Calculated properties

With RPBE on rescaled r²SCAN geometries, we obtain for Al3Pd2 (#164) (remark: not checked against measurements) an area-normalised bulk conductance in the ballistic limit ([1-100] direction, 300 K) of 0.560 ×10¹⁵ S/m².

Calculations on Ti (P63/mmc) with PBEsol on rescaled r²SCAN geometries (remark: not checked against measurements) yield an area-normalised bulk conductance in the ballistic limit ([11-20] direction, 300 K) of 0.653 ×10¹⁵ S/m².

Calculations on TaC (#225) with DFT-r2SCAN (remark: not checked against measurements) yield an area-normalised bulk conductance in the ballistic limit ([100] direction, 300 K) of 0.941 ×10¹⁵ S/m².